{"formula": "Pd9NiSn2", "sg": "P4/mmm", "case": "Pb substituting for Sn, 1 in 4", "xc": "GGA-PBEsol", "remark": "doubtful", "volumetric strain based on volume per atom [%]": 0.906}
{"formula": "Pd4Zn2GaSn", "sg": "P4/mmm", "case": "neutral Ga-on-Zn antisite (14-fold site), 32-atom cell", "xc": "HSE", "remark": "doubtful: the average over energy may be far from the value at the Fermi level itself, and can even change the other way", "DOS near E_F (about ±0.4 eV) [states/eV per atom]": 0.287}
{"formula": "ZrTiIr₂Co₂Zn₂", "sg": "P4̄m2", "xc": "DFT-LDA", "remark": "doubtful: the average over energy may be far from the value at the Fermi level itself, and can even change the other way", "DOS near E_F (about ±0.4 eV) [states/eV per atom]": 0.411}
{"formula": "W₂Mo₂S₅Te₃", "sg": "P3m1", "case": "Sb_Te center (site 3 of 3), sublattice concentration 1/9", "xc": "rev-vdW-DF2", "remark": "doubtful", "total spin moment per cell [μB]": 0.429, "maximum atom-resolved spin moment [μB]": 0.071}
{"formula": "6R-TaSe2", "sg": "R3m", "case": "Co substituting for Ta (site 2 of 2), 1 in 8", "xc": "r²SCAN", "DOS near E_F (about ±0.4 eV) [states/eV per atom]": 0.359}
{"formula": "CdSn₄Te₅(100) slab", "sg": "I4/m", "case": "d_slab = 14.8 Å", "xc": "MS1", "remark": "doubtful: it includes the strain energy of another functional's geometry", "surface energy per unit area [J/m2]": 0.25}
{"formula": "BiSb₅Se₃Te₆", "sg": "P3m1", "case": "Se_Te× center (site 5 of 6), 45-site supercell", "xc": "HSE06+D3(BJ)", "calculated width of the largest electronic gap close to E_F [eV]": 0.529, "calculated energy gap between occupied and unoccupied states [eV]": 0.529}
{"formula": "β-MgMoO₄", "case": "Pd_Mg center (site 1 of 2), sublattice concentration 1/4", "xc": "PBEsol+DMFT", "largest persistent d-electron local moment in the paramagnet [μB]": 1.572, "largest instantaneous d-shell magnetic moment [μB]": 1.699}
{"formula": "LaPt₄CuAlGa", "sg": "P2/m", "xc": "GGA-PBEsol", "enthalpy of formation [eV atom⁻¹]": -0.78}
{"formula": "Sr₄Ir₃PtSi₄", "sg": "I4̄2m", "xc": "r²SCAN", "density ρ [g/cm^3]": 6.922, "avg. NN distance r_NN [Å]": 2.661, "lattice parameter along the a axis [Å]": 5.757, "length of lattice vector c [Å]": 17.87, "average bond length from Ir to its 4 closest atoms [Å]": 2.396, "average bond length from Pt to its 4 closest atoms [Å]": 2.448}
{"formula": "HgSnBi₂(112̄0) slab", "sg": "R3̄m", "case": "d_slab = 4.4 Å", "xc": "rev-vdW-DF2", "DOS near E_F (about ±0.2 eV) [states/eV per atom]": 0.178}
{"formula": "Co₃Si", "sg": "P6₃/mmc", "case": "Pd_Si center, sublattice concentration 1/6", "xc": "HSE", "spin polarization around the Fermi energy [%]": -9.79, "maximum atom-resolved spin moment [μB]": 2.077}
{"formula": "Mg5Al9", "sg": "R-3m", "case": "Pb substituting for Al (site 1 of 3), 1 in 36", "xc": "r²SCAN", "lattice parameter along the a axis [Å]": 5.341, "length of lattice vector c [Å]": 32.80, "mean distance between the dopant and its 6 nearest neighbours [Å]": 3.042, "volumetric strain based on volume per atom [%]": 1.414}
{"formula": "Nb₆FeRh", "sg": "Pm3̄", "case": "V_Fe× center, 32-site supercell", "xc": "HSE", "DOS near E_F (about ±0.4 eV) [states/eV per atom]": 0.581}
{"formula": "RuFe₂Al₃(110) slab", "sg": "P4/mmm", "case": "d_slab = 6.2 Å", "xc": "GGA-PBEsol", "vacuum work function [eV]": 4.84}
{"formula": "Mg2Rh2Si", "sg": "P4/mbm", "case": "(100) surface, 6.1 Å film", "xc": "HSE", "DOS near E_F (about ±0.2 eV) [states/eV per atom]": 0.525}